| compound | space group | system | functional | softest optical mode frequency at q = 0 (negative if unstable) [cm^-1] |
|---|---|---|---|---|
| InB$_2$Sb$_3$ | P3m1, no. 156 | - | PET-OMAD-S (machine-learned potential) | 35.42 |
| AlIn$_2$N$_3$ | P$\bar{3}$m1, no. 164 | - | LAK | 110.0 |
| RbLuSe$_2$ | R$\bar{3}$m, no. 166 | +6.75% shear deformation between [11$\bar{2}$0] and [1$\bar{1}$00] | GGA-PBE | 58.65 |
| SrAgNiAs2 | I-4m2 | -1% biaxial strain in the (001) plane | GGA-PBEsol | 43.42 |